LDA run on BaSr3Mg2As4 (Cm) finished: formation energy referenced to the Cmc21 phases of Ba2MgAs2 and Sr2MgAs2 = 15.47 meV per atom